{"compound": "hexagonal NTa", "space_group": "P-62m, No. 189", "system": "solute Si atoms, rich limits set by the pure elements or spontaneous vacancies, ignoring other compounds", "method": "optB86b-vdW on r2SCAN geometries", "remark": "the same calculation in r2SCAN missed its lab check; may not be converged with the cell's size; this route is in doubt", "Q (V_Ta mechanism, equilibrium, Ta-rich, from the most stable site) [eV]": 6.65, "activation energy for Ta-vacancy-mediated diffusion at equilibrium under N-rich conditions, referenced to the most stable site [eV]": 3.97}